formula & symmetry & case & functional & remark & surface energy [J/m^2] \\
\hline
HoRh₂Si₂ (holmium rhodium silicide) & I4/mmm & (104) face & r2SCAN meta-GGA & - & 1.82 \\
(100) G-phase Hf₆Co₇Al₁₆ surface & - & - & r2SCAN meta-GGA & - & 2.18 \\
K₆CdTe₄ (potassium cadmium telluride) & P6₃mc & (0001) face & r2SCAN+rVV10 & - & 0.32 \\
Ag2CdSiTe2S2 & C2 & (101) surface & r2SCAN+rVV10 & - & 0.44 \\
Ni₂FeO₂(BO₃) & Pbam & (201) face & r2SCAN+U & may be polar & 1.26 \\
Hf6ZrTi & P-6m2 & (11-20) surface & r2SCAN meta-GGA & - & 1.94 \\
Ca₅Rh₁₄B₁₀ (calcium rhodium boride) & Fmmm & (011) face & r2SCAN meta-GGA & - & 1.97 \\
La2NiPtO6 & P21/c & (100) surface & r2SCAN meta-GGA & - & 1.45 \\
ZnTiNb2O8 & C2/c & (22-1) surface & r2SCAN meta-GGA & - & 0.93 \\
Sc2Ir6B & Fm-3m & (111) surface & r2SCAN meta-GGA & - & 2.60 \\
Ni₂₀Ga₃B₆ (nickel gallium boride) & Fm3̄m & (100) face, no spin & RPBE & - & 1.96 \\
VNi₆Ge (vanadium nickel germanide) & P4/mmm & (113) face & r2SCAN meta-GGA & - & 2.18 \\